crystal; symmetry; system; theory; remark; result
O6TaTi2; P-31m, No. 162; P-31m order with 33% unlike pairs; PBEsol; doubtful; formation energy per atom -2.94 eV/atom
AlNbO7Sc2; C2/m, No. 12; C2/m order with 100% unlike pairs; SevenNet-l3i5 (machine-learned potential); -; "G_VRH 42.36 GPa; isotropic Young's modulus in the Voigt–Reuss–Hill (VRH) scheme 114.0 GPa; maximum zone-centre vibrational frequency of the computational cell 948.6 cm⁻¹; relative energy vs. Cm ordering 4.623 meV atom⁻¹; VRH Poisson's ratio 0.345; longitudinal wave velocity of the polycrystalline aggregate 7.069 km s⁻¹"